First-principles data

Formula  Symmetry  Functional  Result
AsMn$_2$P  Pmma  r2SCAN meta-GGA  average Mn Bader charge 0.91 e; average As Bader charge -0.83 e; average P Bader charge -0.99 e
C$_{12}$H$_{33}$F$_{12}$N$_6$NaO$_{12}$Si$_2$  P$\bar{1}$  r2SCAN+rVV10  N 2p electron count per atom (filled states) 3.8; barycentre of the filled part of the N 2p band referenced to the valence band edge E$_v$ -7.24 eV; H 1s electron count per atom (filled states) 0.5; barycentre of the filled part of the H 1s band referenced to the valence band edge E$_v$ -6.31 eV; F 2p electron count per atom (filled states) 5.7; barycentre of the filled part of the F 2p band referenced to the valence band edge E$_v$ -3.76 eV